First-principles data

DFT (r2SCAN) gives RhAl in P2/m a density of states within about 0.2 eV of the Fermi level of 0.539 states/eV per atom, a Drude plasma energy (mean over directions) of 4.843 eV and a resistivity times mean free path, ρλ (mean over directions) of 11.32 10⁻¹⁶ Ω m². DFT (r2SCAN) gives SnGePAs in R3m a density of states within about 0.2 eV of the Fermi level of 0.351 states/eV per atom, a mean Fermi velocity of 7.773 10⁵ m/s, a Drude plasma energy (mean over directions) of 5.016 eV, a Drude plasma energy (in the basal plane) of 5.851 eV, a Drude plasma energy (along c) of 2.647 eV and a resistivity times mean free path, ρλ (mean over directions) of 17.19 10⁻¹⁶ Ω m².